Computed values

[r²SCAN+rVV10] M-phase (P21/c) HfO2 (010) film with 6 layers of metal ions and vacuum on both sides, each face with 1 O exchanged for NH per 26 Å² (remark: not checked against measurements; sensitive to the arrangement of H; the k-mesh can miss a band edge): ionisation energy (mean of both faces) = 6.51 eV, electron affinity (mean of both faces) = 2.76 eV, computed band gap (counting any surface states) = 3.75 eV
[r²SCAN+rVV10] a free-standing (110) film of 7 cation layers cut from polar orthorhombic (Pca21) ZrO2, polar axis c, bare (remark: not checked against measurements; the k-mesh can miss a band edge): ionisation energy (face with the higher vacuum level) = 5.54 eV, ionisation energy (face with the lower vacuum level) = 5.39 eV, electron affinity (face with the higher vacuum level) = 1.98 eV, electron affinity (face with the lower vacuum level) = 1.84 eV, computed band gap (counting any surface states) = 3.55 eV
[r²SCAN+rVV10] a free-standing (001) film of 6 cation layers cut from monoclinic (P21/c) Hf0.5Zr0.5O2, Hf and Zr in alternate planes, with 4 H2O taken up on each face per 27 Å² cell (remark: the same calculation in HSE06 missed its lab check; some molecules are loosely bound and turn easily; sensitive to the arrangement of H; the k-mesh can miss a band edge): ionisation energy (from the bulk band edge, face with the higher vacuum level) = 6.76 eV, ionisation energy (from the bulk band edge, face with the lower vacuum level) = 5.33 eV
[r²SCAN+rVV10] 6-cation-layer unsupported (001) slab of anatase TiO2 (space group I41/amd), double-sided adsorption, 8 H2O per side per (2×2) cell of 57 Å² (remark: not checked against measurements; some molecules are loosely bound and turn easily; sensitive to the arrangement of H; the k-mesh can miss a band edge): ionisation energy (mean of both faces) = 6.28 eV, electron affinity (mean of both faces) = 3.82 eV, computed band gap (counting any surface states) = 2.45 eV